PBE0-D3(BJ) on r2SCAN+rVV10 geometries predicts that the reaction Si-Si + H2 → Si-H + H-Si of one molecule with one Si-Si bond in Si52N56H16 model of Si-rich a-SiN:H with 13% hydrogen content (one site selected for a low-lying transition state, d(Si–Si) = 2.26 Å, attacked Si with 3 N and 1 Si neighbors, leaving Si with 3 N and 1 Si, ∠ at the latter = 96°, 109° and 122° from this bond) (remark: barely checked against measurements; the glass is a bond-switching model; probably about 0.2 eV too low, to judge by coupled cluster on molecules; a higher saddle may lie on the way) has an energy of the transition state with respect to the separated reactants (free molecule and glass) of 1.82 eV and an energy barrier relative to the most stable pre-reaction complex at the bond of 2.01 eV. CCSD(T)//ωB97X-D3(BJ) predicts that the gas-phase dissociation In(SiMe3)Cl2 → InCl2 + SiMe3 (remark: not checked against measurements) has a dissociation energy at 0 K of 2.87 eV. r2SCAN on r2SCAN+rVV10 geometries gives an F atom (bonded to Xe) of intact adsorbed XeF2 on hydroxylated (001) surface of monoclinic HfO2 with 7.6 bridging OH groups per nm² (at a coverage of 0.95/nm²) (remark: at best metastable, as a reacted form is lower; less sure, as electrons probably drifted into a level that the hole pulls down) a Q_Bader of F (final state, incl. core-hole charge) of 0.04 e and a number of electrons gained by the adsorbate on core-hole formation from Bader analysis, which overestimates the charge transfer of 0.50. r²SCAN gives an O atom (neighbours Ga at 1.99 Å (which has 6 O), Ga at 2.01 Å (4 O), Zn at 2.08 Å (4 O), Ga at 2.17 Å (5 O); 2.62 Å from the defect) at an O vacancy (charge +1; the missing O was bonded to 2 Ga and 1 Zn; nearest metals Ga at 1.7 Å, Ga at 1.8 Å, Zn at 2.1 Å, Zn at 3.1 Å and Ga at 3.3 Å) in amorphous GaZnO_x (Ga/Zn = 2/1) (remark: not checked against measurements; a learned potential made the glass; this form is never the stable one in HSE06) a ¹⁷O a_iso of -85.0 MHz, a principal ¹⁷O HFCC (smallest in magnitude) of -66.0 MHz, a ¹⁷O hyperfine coupling Ayy (intermediate-magnitude principal value) of -67.0 MHz and a ¹⁷O hyperfine coupling Azz (largest-magnitude principal value) of -121 MHz. harmonic transition-state theory on optB88-vdW//rev-vdW-DF2 predicts that the decomposition AlH(CH3)I* → AlHI* + CH3* on θ-CuAl2(101) with Al/Cu termination (remark: the same calculation in rev-vdW-DF2 missed its lab check on barriers) has a decadic logarithm of the forward rate coefficient in s⁻¹ at 200 °C of 5.3, a decadic logarithm of the forward rate coefficient in s⁻¹ at 300 °C of 6.5, a decadic logarithm of the forward rate coefficient in s⁻¹ at 400 °C of 7.3, a log10 of the reverse rate constant in s⁻¹ at 300 °C, per site at unit coverages of 8.3 and a log10 of the reactive sticking coefficient at 300 °C of 0.0. rev-vdW-DF2//r2SCAN+rVV10 predicts that the etch step CF3I(g) → CF3 (on 1 Si) + I (on 1 Si) (CF3I breaking its C-I bond) on pristine Si(100) in the p(2×2) asymmetric-dimer structure (supercell cross-section 1.18 nm²) (remark: not checked against measurements) has a ΔE‡ relative to the adsorbed reactants of 0.40 eV, a transition-state energy relative to the separated reactants of -0.33 eV and a backward barrier of 2.65 eV. r2SCAN+rVV10 predicts that the etch step CF3I(g) → CF3 (on 1 O) + I (on 3 In) (CF3I breaking its C-I bond) on bare bixbyite In2O3(111) (1.78 nm² cell) has a HOMO level of the slab before the etch step (E_vac = 0) of -6.52 eV, a position of the slab's lowest empty level prior to reaction, with the vacuum level set to zero of -5.13 eV and a dipole change Δμ per cell along the outward surface normal (TS minus starting surface) of 0.22 e Å. r2SCAN+rVV10 gives the reaction Mg* + 2 F* + Htfac(g) → Mg vacancy + MgF(tfac)(g) + HF(g) (tfac = trifluoroacetylacetonate) at a top Mg atom (originally bonded to 5 F) on (110) facet of MgF2 (1.58 nm^2 surface supercell) (remark: this method missed its lab check on which materials etch) an overall reaction energy per removed atom of 5.35 eV. LAK on r2SCAN geometries gives a Ga atom (bonded to 4 O; 3.60 Å from the defect) at an O vacancy holding one H (charge -1; as H on metal; the missing O was bonded to 2 Ga and 1 Zn; nearest metals Ga at 1.3 Å, Ga at 1.7 Å, Zn at 2.1 Å, Ga at 3.0 Å and Ga at 3.5 Å) in amorphous In-Ga-Zn oxide (In:Ga:Zn = 1:4:1) (remark: such values missed their lab check; a learned potential made the glass; metals trap two of the electrons, and in HSE06 such forms are almost never as stable as charge +1) a NQCC C_Q for Ga-71 of 19.9 MHz. harmonic transition-state theory on r2SCAN+rVV10//rev-vdW-DF2 gives the dissociation of adsorbed HCl into adsorbed Cl and H on Ni(111) (remark: the same calculation in rev-vdW-DF2 missed its lab check on barriers; the path may rise further; only an estimate, as no saddle converged) a decadic logarithm of the forward rate coefficient in s⁻¹ at 200 °C of 11.9, a decadic logarithm of the forward rate coefficient in s⁻¹ at 300 °C of 12.1, a decadic logarithm of the forward rate coefficient in s⁻¹ at 400 °C of 12.2, a log10 of the reverse rate constant in s⁻¹ at 300 °C, per site at unit coverages of -2.8 and a log10 of the reactive sticking coefficient at 300 °C of 0.0. optB88-vdW//rev-vdW-DF2 gives SiCl2I(ads) → SiCl2(ads) + I(ads) on HfSi(210) (Si termination, b < c < a setting) (remark: not checked against measurements) a reaction energy E_rxn, non-interacting separate adsorbates of -0.22 eV. r2SCAN ΔSCF on r2SCAN+rVV10 geometries predicts that an Al atom (in CH6AlN2; bonded to N and C, and to 2 N of the surface) of the adsorbed product of the step N-AlMe2* + N2H4 → N-AlMe(NHNH2)* + CH4 (earlier: AlMe3 monomer binds at N-H and loses Me as CH4) on (10-10) surface of AlN with one NH2 group bound to each outermost aluminum atom and one hydrogen atom to each outermost nitrogen atom (at a coverage of 1.08/nm²) (remark: its lab check passed, but had no case like this; the product may have lower forms) has a ΔBE(Al 2p3/2) vs. the substrate peak of -0.14 eV, an initial-state term of ΔEB(Al 2p3/2) relative to the substrate line of -0.52 eV and a final-state (screening) contribution to the Al 2p3/2 binding energy shift from the substrate line of 0.38 eV. r²SCAN predicts that an O atom (neighbours Zn at 1.87 Å (which has 4 O), In at 2.04 Å (5 O), In at 2.16 Å (6 O); 2.88 Å from the defect) at an O vacancy holding one H (charge -1; as H on metal; the missing O was bonded to 3 In and 1 Ga; nearest metals In at 2.2 Å, In at 2.6 Å, Ga at 2.7 Å, In at 2.8 Å and In at 3.3 Å) in a-InGaZnO (In:Ga:Zn = 5:1:6) (remark: such values missed their lab check; a learned potential made the glass; it may ionize in a larger cell; metals trap two of the electrons, and in HSE06 such forms are almost never as stable as charge +1; the sign means little, as η is near 1) has a C_Q (e²qQ/h) of ¹⁷O of 3.37 MHz and an EFG asymmetry parameter η of 0.96. optB88-vdW//rev-vdW-DF2 gives c-[CH2CH2CH2CH2CH2] adsorbed on NiAl(100) with Al termination (remark: the same calculation in rev-vdW-DF2 missed its lab check on binding energies) a Gibbs free energy change on adsorption (harmonic) at 200 °C and 10 Pa of 0.64 eV, a Gibbs free energy change on adsorption (harmonic) at 300 °C and 10 Pa of 0.87 eV and a Gibbs free energy change on adsorption (harmonic) at 400 °C and 10 Pa of 1.09 eV. HSE gives Hf on Si's site near the interface of pseudomorphic Si0.75Ge0.25 on Si(001) (2.1 Å into the Si0.75Ge0.25 from interface 1, at a site bonded to 4 Si) (remark: one site in one model) a total spin magnetic moment (q = +2) of 0.00 μ_B, a shortest bond length of the Hf atom, to Si, charge state +2 of 2.569 Å and a net atomic charge on the Hf atom from IAO population analysis, charge state +2 of 0.58 e. transition-state theory on ωB97M-V//r2SCAN+rVV10 with a CCSD(T) cluster correction predicts that the etch step (*O)SiF3 + HF(g) + NH3(g) → *OH + NH3(g) + SiF4(g) (HF breaking the last Si-O back bond, with NH3 as the proton's relay; once the site has reacted with 2 HF) on OH-terminated α-cristobalite SiO2(101) (4.9 single silanols/nm²) (1.63 nm^2 surface supercell) (remark: r2SCAN+rVV10 missed its lab check on barriers; a higher saddle may lie on the way; a lower path may exist; the products lie above the transition state) has a log10 of the rate constant (s⁻¹) from the adsorbed state at 25 °C of -0.2, a log10 of the rate constant (s⁻¹) from the adsorbed state at 250 °C of 5.5 and a log10 of the rate constant (s⁻¹) from the adsorbed state at 600 °C of 8.6. LAK on r2SCAN geometries predicts that an O atom (bonded to 3 Ga; 2.71 Å from the defect) at interstitial H (charge -1; as H on metal; nearest metals Zn at 1.7 Å, Zn at 1.7 Å, Ga at 3.1 Å, Ga at 3.2 Å and Ga at 3.4 Å) in amorphous GaZnO_x (Ga/Zn = 1/1) (remark: such values missed their lab check; a learned potential made the glass; usually not the lowest form at this charge) has a C_Q (e²qQ/h) of ¹⁷O of 4.97 MHz. HISS gives an As dangling bond (backed by two Ga and one As) with S in place of the As near the interface of Al2O3 on As-terminated GaAs(001) (depth 1.2 Å in GaAs from interface 2, between its lower As-terminated (001) face and Al2O3) (remark: one site in one model; shallow levels aren't counted) an equilibrium trap charge state with the Fermi level at Ev of GaAs of 0.00 e and a stable charge q at the GaAs conduction-band edge Fermi level position of -2 e. PW6B95-D3(BJ)//ωB97X-D3(BJ) gives the reactant complex of the gas-phase abstraction Ir(acac)(cod) + CH3 → Ir(CH3C(O)CHC(CH2)O)(cod) + CH4 (doublet; acac: acetylacetonate, cod: 1,5-cyclooctadiene) (remark: not checked against measurements) an enthalpy minus the summed enthalpies of the isolated reactants, all at 298 K of -68.6 kJ mol⁻¹. r2SCAN+rVV10 predicts that the band of the S-H stretch of hydrogen-bonded SH2 bonded to Zn (the lower in wavenumber of 2 such; one mode per cell) at the reacting site after the step S-H* + MoO2Cl2 → S-MoO2Cl* + HCl on zinc-blende ZnS(110) slab bearing two intact H2S, one SH and one H for every three surface Zn atoms (supercell cross-section 1.2 nm²) (remark: the product may have lower forms; rough for a hydrogen-bonded group) has an anharmonic vibrational frequency in the Morse approximation of 2082 cm-1. rev-vdW-DF2 gives gaseous Dy(C5H5)2Cl (from the crystal with space group P212121, 4 formula units per primitive cell) a net dipole moment of 3.32 D. B3LYP-D4/C-PCM with no outer waters predicts that the MoOCl2(OH)3²⁻ ion in water solution (distorted octahedral geometry, doublet spin state) has an oxygen–hydrogen bond length for the most positive hydrogen of 0.971 Å, a zero-point vibrational energy of 114.3 kJ mol⁻¹ and a Mo coordination number of 6. HSE predicts that the Mg–H complex (Mg_Si–H_i) in β-Si3N4 (total magnetic moment 1 μB for q = 0 and 0 μB for q = -1, metastable configuration at q = 0) (remark: such energies were too low in their lab check) has an Eem for electron capture at q = 0 (vertical, if radiative) of 4.47 eV and a vertical absorption energy for exciting a valence band electron to the defect at charge 0 of 1.30 eV. PBEsol at r2SCAN's lattice predicts that B on Ga's site next to Ca on Ga's site in wurtzite GaN in P63mc (charge 0, Cs symmetry) has a shortest B–N bond length at the defect of 1.455 Å. LAK on r2SCAN geometries gives a Ga atom (bonded to 5 O; 3.75 Å from the defect) at interstitial H (charge -1; as H on metal; nearest metals Zn at 1.6 Å, Ga at 1.8 Å, In at 3.1 Å, In at 3.3 Å and In at 3.3 Å) in a-InGaZnO (In:Ga:Zn = 3:1:1) (remark: such values missed their lab check; a learned potential made the glass; usually not the lowest form at this charge) a NQCC C_Q for Ga-71 of -20.3 MHz. r2SCAN+rVV10 predicts that a perovskite BaTiO3 supercell of 8 formula units with 1 Ti replaced by Zn and another 2 by Ta (most stable configuration found, fully relaxed, monoclinic Cm, pseudocubic a ≤ b ≤ c) (remark: not checked against measurements) has a lattice constant a of 4.028 Å, a b-axis lattice constant of 4.041 Å, a lattice constant c of 4.041 Å, a V/f.u. of 65.77 Å^3, an average bond angle at anions shared by neighboring octahedra of 174.6 ° and a maximum absolute deviation of the lattice angles α, β, γ from 90° of 0.1 °. HISS gives a Ga vacancy near the interface of pseudomorphic In0.5Ga0.5As on InP(001) (8.1 Å into the In0.5Ga0.5As from interface 1, at a site bonded to 4 As) (remark: one site in one model; the defect moves or rebonds away from this site; a broken-symmetry spin state; the same calculation in HSE06 missed its lab check) a defect effective U parameter centered on charge state -1 of -0.18 eV. r²SCAN gives fcc Cu Σ3(112)[1-10] symmetrical tilt grain boundary with Au solute (Cu substitutional site, 2.5 Å off the boundary plane, 1 solute/0.63 nm²) (remark: this method missed its lab check) an E_seg relative to a substitutional site in bulk Cu (negative if bound) of -0.08 eV. r²SCAN gives CeO2 in Fm-3m, No. 225 (fluorite, sheared on the (001) plane in the [100] direction, all other stresses relaxed to zero) a ΔV/V0 at shear strain γ = 21% of 3.2 % and a ΔV/V0 at shear strain γ = 24.5% of 4.3 %. r²SCAN gives H interstitial in amorphous In-W-O (In:W = 5:1) (charge state q = +1, hydroxyl with r(O–In) = 2.19, 2.24, 2.35 Å and r(H···O) = 1.86 Å to the next O) (remark: a learned potential made the glass; this method's wavenumbers just missed their lab check) an ω(O-H), harmonic stretch of 3505 cm-1, a d(O–H) of 0.976 Å and a H Bader charge of 0.61 e. GGA-PBEsol gives the In impurity on the (111) surface of Co in Fm-3m, No. 225 (In dopant occupying a surface Co lattice site at the step foot, one dopant per 7.3 Å step length, non-reconstructed (332) vicinal slab, 11.3 Å terraces, close-packed B-step with a triangular microfacet) a local magnetic moment on In of 0.1 μ_B. HSE predicts that an interstitial Zn atom (Zn_i) in Ga3AlP4 in P-43m, No. 215 (atomically ordered alloy, each species in equilibrium with its pure elemental phase) (remark: a lower state may be missing; the guest may have taken a host atom's site; not checked against measurements) has a defect formation energy ΔHD,q (q = 0, EF = EV) of 2.94 eV.